Simulation summary

With DFT (LDA), we obtain for the (110) facet of tetragonal manganese zinc sulfide (MnZnS2) (space group P4/mmm) (7.3 Å thin film) a net magnetic moment μ of 1.09 μB per atom.
With DFT-PBEsol, we obtain for orthorhombic Ba2Fe4P3Br3 (space group Amm2) a net magnetic moment μ of 0.87 μB per atom.
Calculations on spinel MnTi2O4 with DFT-PBE yield a net magnetic moment μ of 0.48 μB per atom.
Calculations on the (010) surface of NaCoF4 (space group Cmmm) (10.7 Å film) with PBEsol+U yield a net magnetic moment μ of 0.67 μB per atom.
Calculations on the (010) facet of monoclinic CoNiCuSn intermetallic (space group P21/m) (4.3 Å thin film) with DFT (r2SCAN) yield a net magnetic moment μ of 0.55 μB per atom.
With DFT-PBEsol, we obtain for the (100) facet of tetragonal cerium silver antimonide (CeAgSb2) (space group P4/nmm) (8.7 Å thin film) a net magnetic moment μ of 0.14 μB per atom.
Calculations on the (100) facet of tetragonal FeCo2Ni intermetallic (space group I-4m2) (3.5 Å thin film) with WC yield a net magnetic moment μ of 1.81 μB per atom.
Calculations on monoclinic Fe5Co2MnPtNi (space group Pm) with DFT-PBE yield a net magnetic moment μ of 1.91 μB per atom.
With DFT-PBE, we obtain for a thin film exposing the (100) face of manganese phosphide (MnP) (≈8 Å thick, P → Te substitution at the outermost P sites) a net magnetic moment μ of 1.20 μB per atom.
Calculations on the (111) surface of RuAg2 (space group Fm-3m) (7.2 Å film) with DFT-PBE yield a net magnetic moment μ of 0.67 μB per atom.
With DFT (LDA), we obtain for a thin film exposing the (11-20) face of Ni (≈8 Å thick, Ni → Fe substitution at the outermost Ni sites) a net magnetic moment μ of 1.44 μB per atom.
With DFT (r2SCAN), we obtain for orthorhombic indium vanadium oxide (InVO3) (space group Pnma) a net magnetic moment μ of 0.40 μB per atom.